Computed values

Bi$_{2}$FeO$_{6}$Ti [C2/m, no. 12]; PET-OMat-S (machine-learned potential); volume: 12.8 Å³/atom
CdI2-type hafnium diselenide; LDA; volume: 23.1 Å³/atom
Fe [Im-3m], -0.8% biaxial strain in the (001) plane; PBEsol; magnetic moment: 2.04 μB/atom [expt.: unstrained Fe (Im-3m): saturation moment per atom 2.22 μB (bulk)]
AlLa$_{2}$NiO$_{6}$ [R$\bar{3}$, no. 148]; rSCAN; magnetic moment: 0.10 μB/atom
CoPt2Ni [Pmmm], +3% biaxial strain in the (100) plane, other dimensions held; PET-OMat-S (machine-learned potential); energy relative to the unstrained cell: 32.04 meV/atom; mean in-plane stress, positive in tension: 12.09 GPa
PdTe$_{2}$ (palladium ditelluride) [P$\bar{3}$m1, no. 164]; PBE; lowest optical phonon at the zone centre (negative if imaginary): 77.50 cm⁻¹
CsF$_{4}$LiZn [P4/mmm, no. 123]; r2SCAN+rVV10; electron effective mass: 0.55 m_e
PtSi$_{4}$ [P4/nbm, no. 125], -4.5% uniaxial strain along [100]; r²SCAN; calculated band gap: 0.00 eV
wurtzite magnesium selenide; PBEsol (remark: without LO-TO splitting); highest zone-center phonon: 289 cm-1
Mn2SiTeO7 [Cm], -2.4% biaxial strain in the (001) plane; PBEsol; volume: 11.4 Å³/atom
delafossite copper aluminum oxide [R$\bar{3}$m, no. 166]; r²SCAN; density: 5.137 g/cm³; mean distance to the nearest neighbour: 1.875 Å; lattice constant a: 2.843 Å; lattice constant c: 16.97 Å; mean distance from the Al site to its 6 nearest neighbours: 1.903 Å [expt.: density 5.104 g/cm³ (rhombohedral, X-ray), a = 2.87, c = 16.98 Å (CsCl2I type)]
α-Zr [P63/mmc], -0.5% uniaxial strain along [0001]; PBE; density of states within about 0.2 eV of the Fermi level: 1.018 states/eV per atom; mean Fermi velocity: 2.887 10⁵ m/s; energy relative to the unstrained cell: 0.266 meV/atom; uniaxial stress, positive in tension: -0.579 GPa
AlAs$_{8}$Ga$_{7}$ [P3m1, no. 156]; PBEsol; calculated band gap: 0.51 eV
Eu2Os3Ga10 [P4/mbm]; PBE+U; formation energy: -0.26 eV/atom
NbSi$_{2}$Ta$_{2}$Zr [Amm2, no. 38], at 6 GPa; RPBE; density of states within about 0.2 eV of the Fermi level: 0.685 states/eV per atom
Pb2HfTaO6 [P4/mmm]; PBEsol; lattice constant a: 4.079 Å; lattice constant c: 8.144 Å; density: 10.66 g/cm³; mean distance to the nearest neighbour: 2.188 Å
antifluorite Li2S [Fm-3m]; AM05; calculated band gap: 3.31 eV
CoNiRu$_{2}$Si$_{8}$ [C2/m, no. 12], +1% biaxial strain in the (001) plane; PBE; volume: 14.2 Å³/atom
HfSiO$_{4}$ (hafnium silicate) [Ima2, no. 46], -0.5% uniaxial strain along [100]; AM05; calculated band gap: 4.95 eV [expt.: unstrained HfSiO4 (amorphous): band gap 6.0 eV]
As$_{2}$S$_{2}$Se, two-dimensional (2D) nanosheet, -2% biaxial strain in its plane; PBE; ionization potential: 5.56 eV
CaS [F-43m]; revPBE+D3(BJ); calculated smallest direct gap: 4.002 eV [expt.: CaS (phase not stated): smallest direct gap 5.34 eV (2 K, at X)]
ZrS$_{2}$ (zirconium disulfide), two-dimensional (2D) nanosheet; HSE06; calculated band gap: 1.92 eV
BN$_{2}$Sc [P3m1, no. 156], on the lattice of AlBN2; HSE06; calculated band gap: 2.79 eV
CGeSi$_{2}$ [P3m1, no. 156], +3% biaxial strain in the (0001) plane; PET-OMAD-S (machine-learned potential); energy relative to the unstrained cell: 11.92 meV/atom; mean in-plane stress, positive in tension: 4.469 GPa